isolated neutral Mn–Au diatomic system, pair energy minus the sum of the isolated-atom energies, lowest state found; scalar-relativistic MP2 (remark: not checked against measurements); interaction potential at an internuclear distance of 2.2 Å -1.790 eV
dehydrated amorphous SiO₂ surface exposing strained silicon atoms and bearing 1.4 free OH groups per square nanometer, C atom (in C4F6; bonded to F and 2 C, and to Si of the surface) of reacted hexafluorobutadiene (inserted into a surface Si-O bond), coverage = 0.69/nm2; PBEsol ΔSCF on r2SCAN+rVV10 geometries (remark: not checked against measurements; one small patch, and a learned potential made the glass; the surface is metastable, as it has a lower form; other products may be lower); core-level C 1s binding-energy shift (relative to C bonded to 2 C and F in gaseous C4F6) -0.80 eV
single Hf adatom on suspended monolayer 1H (trigonal prismatic) MoS₂ with one Mo site occupied by Nb; r2SCAN+rVV10 (remark: this method missed its lab check); saddle-point energy for passing through, measured from the free-atom limit -1.68 eV; ETS for penetration vs. bulk Hf 5.01 eV; energy at the through-sheet saddle point with respect to an adatom on the defect-free sheet 1.12 eV
interstitial H in amorphous In-Ga-Zn oxide (In:Ga:Zn = 3:2:1), charge -1, as a hydroxyl whose O is bonded to In at 2.23 Å, In at 2.27 Å, In at 2.27 Å, with the next O 2.03 Å from H; r2SCAN (remark: a learned potential made the glass; this method's wavenumbers just missed their lab check); harmonic O–H stretch wavenumber 3628 cm-1; d_O-H 0.972 Å; Bader charge on H 0.59 e
aqueous cleavage of the Si-P bond of SiH2(OH)-PH2 (a cluster model of phosphorus-doped silicon) by OH⁻, 3 additional explicit H₂O, etchant at 1 mol L⁻¹, associative reaction path; ωB97M-V/C-PCM//B3LYP-D4 (remark: this method missed its lab check); free energy of activation ΔG_act (25 °C, max. rise from reactants or any prior minimum) 54.4 kJ mol⁻¹; log10 of the per-bond transition state theory rate in s⁻¹ at 25 °C in 1 M etchant 3.3
NH₂NH* fragmentation step giving NH₂* + NH* on an Mo(110) slab; r2SCAN+rVV10//rev-vdW-DF2 (remark: the same calculation in rev-vdW-DF2 missed its lab check); energy barrier for the surface reaction from the adsorbed initial state 0.52 eV
adlayer of dmap on Ni(111), 1.32 nm² cell, dmap: 1-dimethylamino-2-propoxide; r2SCAN+rVV10//rev-vdW-DF2 (remark: not checked against measurements); coverage-dependent average formation energy per adsorbate, θ = 0.8 nm⁻², relative to CH₄, H₂O, NH₃ and H₂ in the gas phase 3.01 eV; coverage-dependent average formation energy per adsorbate, θ = 1.5 nm⁻², relative to CH₄, H₂O, NH₃ and H₂ in the gas phase 3.11 eV; coverage-dependent average formation energy per adsorbate, θ = 2.3 nm⁻², relative to CH₄, H₂O, NH₃ and H₂ in the gas phase 3.25 eV; coverage-dependent average formation energy per adsorbate, θ = 3.0 nm⁻², relative to CH₄, H₂O, NH₃ and H₂ in the gas phase 3.73 eV; coverage-dependent average formation energy per adsorbate, θ = 3.8 nm⁻², relative to CH₄, H₂O, NH₃ and H₂ in the gas phase 3.96 eV
uncoated TiN(100) substrate, ordered monolayer of the phosphonic acid C12H27O3P (R-PO(OH)2 → RPO3H* + ½ H2, R = dodecyl); rev-vdW-DF2 (remark: not checked against measurements; a small difference, which magnifies errors); ΔE per added molecule (3.20 → 3.74 molecules/nm², ΔE < 0 favorable) -3.8 eV; ΔE per added molecule (3.74 → 4.48 molecules/nm², ΔE < 0 favorable) -4.5 eV
bare Ru(0001) versus amorphous HfO2 with 6.7 OH per nm², initial uptake of dicarbonyl(cyclopentadienyl)(ethyl)ruthenium with no inhibitor, precursor at 10 Pa; transition-state theory on r2SCAN+rVV10 (no better than guessing on published processes) (remark: this method missed its lab check on sticking probabilities; first steps on ideal surfaces, not a film's selectivity; one patch of a glass that a learned potential made; this approach missed its lab check on selectivity; uptake on HfO2 may be too high; uptake on Ru(0001) may be too high); base-10 logarithm of the uptake rate on Ru(0001) relative to HfO₂ at 150 °C 9.5; base-10 logarithm of the uptake rate on Ru(0001) relative to HfO₂ at 250 °C 8.8; base-10 logarithm of the uptake rate on Ru(0001) relative to HfO₂ at 350 °C 8.3
hydroxylated wurtzite ZnO(10-10), with 3.0 terminal OH, 3.0 bridging OH and 3.0 H2O per nm², reaction O-H* + Hf(NEtMe)4 → O-Hf(NEtMe)3* + HNEtMe (first ligand exchange), lateral cell area of 1.34 nm²; HSE06-D3(BJ)//r2SCAN+rVV10 (remark: not checked against measurements); E_ads before reaction (negative = bound) -1.40 eV; overall reaction energy, from separated reactants to separated products -1.88 eV; reaction energy from separated reactants to separated products, best site found -1.95 eV; E_rxn with the gaseous product still adsorbed, relative to the separated reactants -1.57 eV
gas-phase dissociative electron attachment e⁻ + SnHEt3 → SnHEt2⁻ + C2H5; PBE0-D3(BJ)//ωB97X-D3(BJ) (remark: not checked against measurements); reaction threshold energy from thermochemistry at 0 K 1.06 eV
the reaction BH2OC(CF3)(CHC(CF3)(O))* → hfac* + BH2* on Ru(0001), hfac: hexafluoroacetylacetonate; rev-vdW-DF2 (remark: this method missed its lab check); energy barrier for the surface reaction from the adsorbed initial state 0.72 eV; transition-state energy relative to the gas-phase reactant -2.47 eV
amorphous In-Ga-Zn oxide (In:Ga:Zn = 3:1:2), In atom (bonded to 5 O at 2.01 to 2.22 Å), defect-free, quenched sample 2; r2SCAN (remark: such values missed their lab check, which had only other elements; a learned potential made the glass); C_Q (e²qQ/h) of ¹¹⁵In -262 MHz; electric field gradient asymmetry parameter 0.20
amorphous In-Ga oxide (In:Ga = 3:1), In atom (bonded to 5 O; 2.45 Å from the defect) at interstitial H (charge +1; as a hydroxyl; nearest metals In at 2.5 Å, In at 2.6 Å, In at 2.8 Å, In at 2.9 Å and In at 2.9 Å); LAK on r2SCAN geometries (remark: such values missed their lab check, which had only other elements; a learned potential made the glass); C_Q (e²qQ/h) of ¹¹⁵In -263 MHz
dissociation of adsorbed CHCHCHCHC into CCHCHCHC* and H* on Al-terminated θ-CuAl₂(001); harmonic transition-state theory on RPBE//rev-vdW-DF2; lg(k_fwd/s⁻¹) at 200 °C 5.5; lg(k_fwd/s⁻¹) at 300 °C 6.9; lg(k_fwd/s⁻¹) at 400 °C 7.9; log10 of the reverse rate constant in s⁻¹ at 300 °C, per site at unit coverages 5.5
polar orthorhombic (Pca21) ZrO2 with Sc on 18.8% of the cation sites and compensating vacancies on 4.69% of the O sites, stress-free, one quasi-random Zr26Sc6O61 cell, lowest unconstrained path found for polarization reversal in 32 formula units; HSE06 on r2SCAN+rVV10 geometries (remark: a more distorted form of the stress-free polar phase is lower); calculated energy gap (at the transition state) 5.0 eV
gas-phase reaction SiH3Br → SiH2Br + H; ωB97M(2)//PBE0-D3(BJ) (remark: not checked against measurements); ΔrH(298 K) 382.8 kJ mol⁻¹
free-standing (100) slab of polar orthorhombic (Pca21) HfO₂ with 6 cation layers, polar c axis, 1 O replaced with Cl (2 Cl per O) on each face of a 25 Å² surface cell; HSE06 on r2SCAN+rVV10 geometries (remark: not checked against measurements); E_surf (mean of both faces, relative to the crystal and free HCl and H2O at 0 K) 1.1 J m-2; excess energy over the bulk monoclinic (P21/c) polymorph and free HCl and H₂O molecules at 0 K 363.2 meV per cation; bulk energy of the parent phase with respect to monoclinic P21/c bulk 72.4 meV per cation; energy of the exchange reaction between the bare film and HCl, evolving H₂O, per O replaced by 2 Cl (negative if exothermic) -0.660 eV; absolute value of the vacuum-level discontinuity across the film 0.00 eV; change in ionization potential relative to the bare film (from the bulk VBM, averaged over both surfaces) 0.60 eV
cubic AlRu (Pm-3m), tensile axis ∥ [221], all other σij = 0; r2SCAN (remark: run without spin, though a magnetic state lies lower at the highest stress; past the first instability in r2SCAN); smallest Christoffel matrix eigenvalue ρv² over all directions at 15% tensile strain 26.8 GPa
disordered RuO₂ layer on Ru(0001), with 3.8 OH per nm² (a model of ruthenium's native oxide), reaction [C6H6N]* + Ru(tmm)(CO)3 → [C6H6N]Ru(tmm)(CO)2* + CO (Ru(tmm)(CO)3 = tricarbonyl(trimethylenemethane)ruthenium) at a full inhibitor layer of aniline (bound by aniline + OH* → C6H6N* + H2O; 3.8 per nm²), less one molecule per cell,, A = 1.57 nm², P = 10 Pa; transition-state theory on rev-vdW-DF2//r2SCAN+rVV10 (remark: not checked against measurements; a spectator ligand has slipped on or left its metal; from a constrained structure, not a true saddle; its electronic state is in doubt; one patch of a glass that a learned potential made; the true top may be higher; with estimated vibrations); log10(k/s⁻¹) from the adsorbed state at 250 °C -14.4
an antiparallel bilayer of SnS2 sliding from AbC AcB to AbC BaC stacking, at +2% biaxial strain, sites lettered from the bottom, anions in capitals; LDA (remark: not checked against measurements); lattice parameter fixed to that of the isolated monolayer at the same strain 3.692 Å; change in the electrostatic potential offset (upper vacuum plateau minus lower) -79.5 mV; reversible 2D polarisation P⊥ (half the absolute change in perpendicular dipole moment per unit area) 0.352 pC/m; interlayer slip barrier 26.38 meV per unit cell; sliding barrier per area ΔE/A 2.236 meV/Å²; maximum interfacial shear stress between the sliding layers 539 MPa
Al(N(CH₃)₂)3 adsorbed on Al/Sc-terminated Al₃Sc(111); rev-vdW-DF2 (remark: this method missed its lab check); adsorption energy E_ads (negative = bound) -2.03 eV; formation energy ΔEf with respect to solid aluminum and gaseous CH₄, NH₃ and H₂ 2.94 eV
an antiparallel bilayer of HfS2 in AbC CbA stacking, at +2% biaxial strain, sites lettered from the bottom, anions in capitals; r2SCAN+rVV10 (remark: not checked against measurements); relative stacking energy (AbC AcB set to zero) 63.10 meV per unit cell; vdW gap d_vdW (atomic plane to atomic plane) 3.616 Å
fluorinated silicate glass (SiOF) containing 7 at.% F (Si₃₆F₈O₆₈ cell), one Kr atom, lowest-energy site in one cell, centered 3.35 Å from the nearest atom of the pristine glass, shortest contact Kr–F 3.39 Å; rev-vdW-DF2 on r2SCAN+rVV10 geometries (remark: not checked against measurements; the glass is a bond-switching model); incorporation energy E_inc (free-gas reference, negative means bound) -0.27 eV
aqueous [Zr(C₂H₄NO₂)(OH)₄]⁻ ion, distorted octahedral, singlet, ligand bound by 1 amine N and 1 carboxyl O; ligand, in any protonation state: glycinate; B3LYP-D4/C-PCM with no outer waters; bond length r(O-H) at the H bearing the most positive charge 0.967 Å; ZPE 307.5 kJ mol⁻¹; number of atoms coordinated to Zr 6
gas-phase abstraction Rh(C2H4)2(acac) + CH3 → Rh(CH3C(O)CHC(CH2)O)(C2H4)2 + CH4, acac: acetylacetonate; transition-state theory with Eckart tunneling on PBE0-D3(BJ)//ωB97X-D3(BJ) (remark: not checked against measurements); base-10 logarithm of the limiting high-pressure rate constant k∞ in cm³ molecule⁻¹ s⁻¹ at 100 °C -15.4; base-10 logarithm of the limiting high-pressure rate constant k∞ in cm³ molecule⁻¹ s⁻¹ at 200 °C -14.9; base-10 logarithm of the limiting high-pressure rate constant k∞ in cm³ molecule⁻¹ s⁻¹ at 300 °C -14.5; base-10 logarithm of the limiting high-pressure rate constant k∞ in cm³ molecule⁻¹ s⁻¹ at 400 °C -14.2
Si(100)-(2×1), with one OH and one H on each dimer, and every OH on the same side of the row, N atom (in a molecule with no bond to the surface; bonded to 2 C and Si; accepting an H bond from O) of intact adsorbed SiMe3(NMe2), coverage 0.85 per nm²; r2SCAN+rVV10; nitrogen–carbon bond length 1.46 Å; nitrogen–silicon bond length 1.77 Å; length of the hydrogen bond accepted from oxygen, measured between H and the acceptor 1.60 Å; vertical offset Δz from the highest non-H atom of the pre-adsorption surface 2.3 Å
Heusler AlZrCu₂; RPBE + Boltzmann transport (remark: the same calculation in r2SCAN missed its lab check); resistivity due to electron-phonon scattering at 295 K 17.7 μΩ cm; resistivity due to electron-phonon scattering at 373 K 22.6 μΩ cm; resistivity due to electron-phonon scattering at 673 K 40.9 μΩ cm
amorphous In-Ga-Zn oxide (In:Ga:Zn = 5:1:3), metal with a share of the trapped electrons at an O vacancy (charge 0); r2SCAN (remark: such values missed their lab check; a learned potential made the glass; some sites may ionize in a larger cell); zinc-67 quadrupolar coupling magnitude C_Q averaged across 5 sites where the atom is zinc 23.4 MHz; smallest magnitude of C_Q = e²qQ/h for ⁶⁷Zn among 5 sites where the species is Zn 10.4 MHz; greatest magnitude of C_Q = e²qQ/h for ⁶⁷Zn among 5 sites where the species is Zn 30.5 MHz; 1σ variation over 5 Zn sites in the unsigned ⁶⁷Zn NMR quadrupolar coupling C_Q 8.4 MHz
amorphous HfSiO₄ network, reaction Si-O + H2O → Si-OH + H-O of one molecule with one Si-O bond, attack at the Si of one SiO4 unit, 1.62 Å bond taken as typical, leaving O shared by 2 Si with a bridging angle of 140°; r2SCAN+rVV10 (remark: a learned potential made the glass; the highest of 2 saddles; rough, as the saddle's unstable mode wasn't resolved); transition-state ΔZPE with respect to the free molecule and the bare glass 0.11 eV
orthorhombic Sn₂PdLa (Cmcm), relaxed using the r2SCAN functional, a the shortest axis and b the longest; PBEsol; mean Fermi velocity vF 6.05 ×10⁵ m/s
hexagonal 2H-WSe₂ (P63/mmc) with Se sites 2.08% occupied by N (6.7×10²⁰ dopants/cm³), layered bulk, neutral dopants in a periodic supercell, undoped r2SCAN+rVV10 lattice parameters, without SOC; LAK on r2SCAN+rVV10 geometries (remark: not checked against measurements; its carriers are neither clearly free nor bound; the valence band edge is ill-defined); calculated center of gravity of the minority-spin in-gap impurity band relative to the valence-band maximum 0.12 eV; calculated E_min − EV for the minority-spin impurity band in the band gap 0.00 eV; calculated in-gap impurity band (IB) upper edge for minority spin (VBM = 0) 0.28 eV; occupancy of the minority-spin in-gap impurity band 13 %; N-projected weight of the in-gap impurity band (minority spin) 12 %; projection of the spin-down (minority) in-gap impurity band onto the atoms adjacent to N 16 %